CaZnBi2 (space group P4/nmm), (102) surface | r2SCAN meta-GGA | work function Φ: 3.7 eV
Nb$_{2}$CuAl$_{3}$ (space group #166), (11-23) slab | r2SCAN meta-GGA | work function Φ: 4.3 eV
CaTh$_{4}$As$_{5}$ (space group #71), (103) slab | r2SCAN meta-GGA | work function Φ: 3.1 eV
Y6C2O2N (space group C2/m), (10-1) surface | r2SCAN meta-GGA | work function Φ: 2.4 eV
La$_{3}$Mg$_{7}$Tl$_{4}$ (space group #71), (130) slab | r2SCAN meta-GGA | work function Φ: 3.6 eV
ReSi (space group P213), (210) surface | r2SCAN meta-GGA | work function Φ: 4.9 eV
Y5SnTe4 (space group I4/m), (001) surface | r2SCAN meta-GGA | work function Φ: 3.1 eV
In5Bi3 (space group I4/mcm), (110) surface | r²SCAN+rVV10 | work function Φ: 4.0 eV
Li6Mg (space group R-3), (21-31) surface | r2SCAN meta-GGA | work function Φ: 3.4 eV
Sc2PtGe (space group P21/m), (012) surface | r2SCAN meta-GGA | work function Φ: 4.1 eV
TaNb$_{2}$C$_{2}$ (space group #15), (11-1) slab | r2SCAN meta-GGA | work function Φ: 3.6 eV
Li$_{3}$MgAu$_{2}$ (space group #12), (11-1) slab | r2SCAN meta-GGA | work function Φ: 2.9 eV
Ta$_{4}$NiAl (space group #124), (100) slab, treated as non-magnetic | r2SCAN meta-GGA | work function Φ: 4.3 eV
ThIr2Si2 (space group P4/nmm), (111) surface | r2SCAN meta-GGA | work function Φ: 4.2 eV
CaCo$_{2}$As$_{2}$ (space group #139), (103) slab | r2SCAN meta-GGA | work function Φ: 4.0 eV
Cr$_{5}$B$_{2}$P (space group #140), (001) slab | r2SCAN meta-GGA | work function Φ: 4.6 eV
YAlC (space group #63), (001) slab | r²SCAN+rVV10 | work function Φ: 3.6 eV
SmMn$_{6}$Sn$_{6}$ (space group #191), (10-11) slab | r2SCAN meta-GGA | work function Φ: 4.3 eV
In$_{3}$Se$_{2}$S$_{2}$ (space group #12), (10-1) slab | r²SCAN+rVV10 | work function Φ: 4.6 eV
Mo6Fe11C5 (space group C2/m), (001) surface | r2SCAN meta-GGA | work function Φ: 4.2 eV
Cr$_{2}$TiTe$_{4}$ (space group #12), (30-1) slab | r2SCAN meta-GGA | work function Φ: 4.9 eV
L12 TiPd$_{3}$, (211) slab | r2SCAN meta-GGA | work function Φ: 4.5 eV
Nb3Al2 (space group P4/mbm), (211) surface | r2SCAN meta-GGA | work function Φ: 4.4 eV
YAu$_{2}$Zn$_{3}$ (space group #191), (10-11) slab | r2SCAN meta-GGA | work function Φ: 4.4 eV
antiperovskite Ni$_{3}$InN, (111) slab, treated as non-magnetic | r2SCAN meta-GGA | work function Φ: 4.8 eV
ThPd$_{5}$Ag$_{2}$ (space group #139), (116) slab | r²SCAN+rVV10 | work function Φ: 4.1 eV
Ti$_{2}$VMo$_{2}$ (space group #166), (01-18) slab | r2SCAN meta-GGA | work function Φ: 4.1 eV
Y$_{5}$HfIr$_{6}$ (space group #65), (100) slab | r2SCAN meta-GGA | work function Φ: 3.7 eV
La$_{3}$CS$_{2}$ (space group #12), (10-1) slab | r2SCAN meta-GGA | work function Φ: 2.2 eV
HfGe2 (space group Cmcm), (131) surface | r2SCAN meta-GGA | work function Φ: 4.4 eV
Ta$_{2}$N (space group #164), (0001) slab | r2SCAN meta-GGA | work function Φ: 4.9 eV
Pb$_{3}$Sn (space group #115), (112) slab | r2SCAN meta-GGA | work function Φ: 3.8 eV